Computed values

When MgSc6Ir5 (Immm) is calculated with GGA-PBEsol, the heat of formation is -0.86 eV/atom.
When a neutral carbon antisite on the silicon site (site 1 of 3) in C6Hf2Si3W (P3m1) (cell size N_atoms = 36) is calculated with TASK, the DOS near E_F (about ±0.4 eV) is 0.156 states/eV per atom.
When calcium metatantalate (C2/m) is calculated with r2SCAN+D3(BJ)-ATM, the average electron effective mass is 1.21 m0.
When the (100) face of AlCo2Zr2 (P4/mbm) (thickness t = 13.7 Å) is calculated with HSE, the computed electronic band gap is 0.00 eV.